DFT results

amorphous HfO2 with 6.7 OH per nm², full inhibitor layer of phenylphosphonic acid (bound by PhPO3H2 + OH* → PC6H5O3* + H* + H2O), 1.19 nm² cell, 3.3 molecules per nm² by r²SCAN+rVV10 (remark: this method missed its lab check on layers' densities and losses; one patch of a glass that a learned potential made; the first product reacted further) => total reaction energy of the layer divided by its number of molecules -1.76 eV, re-adsorption reaction energy of the least strongly bound molecule -1.03 eV